Computed values

bare Mo(110) slab, surface Mo atom (bonded to 10 Mo, and to Cl of the adsorbate; level with the adsorbate-free surface's top heavy atom; one of 4 alike) beside the adsorbed product of the step BCl3 → BCl2* + Cl*, coverage 0.89 per nm² | r2SCAN+rVV10 (remark: the product may have lower forms) | shortest Mo–Mo bond length: 2.62 Å | length of the longest molybdenum–molybdenum bond: 3.15 Å | distance from surface Mo to the bonded Cl atom of the adsorbate: 2.57 Å